| compound | symmetry | method | lowest optical phonon at the zone centre (negative if imaginary) [cm⁻¹] |
|---|---|---|---|
| TaRh5Ga4 | P4/mmm | MACE-MPA-0 (machine-learned potential) | 47.06 |
| ordered Hf0.4Zr0.6C | C2/m | SevenNet-0 (machine-learned potential) | 114.8 |
| double perovskite Sr2InReO6 | - | MACE-MPA-0 (machine-learned potential) | 74.92 |
| Pt4Ni3Sn | I4/mmm | DFT-PBEsol | 78.44 |
| Sn2Ge3C | P3m1 | MACE-MPA-0 (machine-learned potential) | 41.92 |
| ordered Ti2Ge0.5Si0.5 | P4/mcc | DFT-PBEsol | 131.2 |
| Cd6Se5Te | P31m | bond-order (force field) | 40.08 |
| HfTiCu | P4/nmm | PET-MAD-S 1.6 (machine-learned potential) | 82.99 |
| Sc3Rh4Cu | R-3m | DFT-PBEsol | 99.27 |
| HfPd2Cu | Pmmn | DFT-PBEsol | 95.78 |
| KNaCdSnS4 | I-4 | DFT-PBEsol | 68.99 |
| VCo4Ga3 | I4/mmm | MACE-MPA-0 (machine-learned potential) | 141.5 |